monoclinic (P21/c) Hf0.5Zr0.5O2 with Sr on 3.12% of the cation sites and compensating vacancies on 1.56% of the O sites, clamped to the polar phase's (111) plane at +2% biaxial strain, in its own lowest orientation, one quasi-random Zr16Hf15SrO63 cell by r²SCAN+rVV10 → mean atomic charge of Sr from Bader analysis 1.59 e, mean atomic charge of Hf from Bader analysis 2.72 e, mean atomic charge of Zr from Bader analysis 2.67 e, mean atomic charge of O from Bader analysis -1.35 e
tetragonal (P42/nmc) phase of HfO2 doped with Sr on 3.12% of cation sites, with 1.56% of the O sites vacant for charge compensation, film constrained in plane to the (111) net of the polar phase, biaxially strained by +2%, own lowest-energy orientation, alloy modeled by one Hf31SrO63 SQS by r²SCAN+rVV10 (remark: the tetragonal cell is distorted, and is tetragonal only on average) → mean atomic charge of Sr from Bader analysis 1.60 e, mean atomic charge of Hf from Bader analysis 2.73 e, mean atomic charge of O from Bader analysis -1.37 e
monoclinic (P21/c) HfO2 with Sr on 6.25% of the cation sites and compensating vacancies on 3.12% of the O sites, clamped to the polar phase's (111) plane at +2% biaxial strain, in its own lowest orientation, one quasi-random Hf30Sr2O62 cell by r²SCAN+rVV10 → mean atomic charge of Sr from Bader analysis 1.59 e, mean atomic charge of Hf from Bader analysis 2.71 e, mean atomic charge of O from Bader analysis -1.36 e
polar orthorhombic (Pca21) ZrO2 with Sr on 3.12% of the cation sites and compensating vacancies on 1.56% of the O sites, clamped to the polar phase's (111) plane at +2% biaxial strain, in its own lowest orientation, one quasi-random Zr31SrO63 cell by r²SCAN+rVV10 → mean atomic charge of Sr from Bader analysis 1.59 e, mean atomic charge of Zr from Bader analysis 2.69 e, mean atomic charge of O from Bader analysis -1.35 e
tetragonal (P42/nmc) phase of ZrO2 doped with Sr on 6.25% of cation sites, with 3.12% of the O sites vacant for charge compensation, cell and ions relaxed to zero stress, single Zr30Sr2O62 SQS cell by r²SCAN+rVV10 → mean atomic charge of Sr from Bader analysis 1.59 e, mean atomic charge of Zr from Bader analysis 2.69 e, mean atomic charge of O from Bader analysis -1.35 e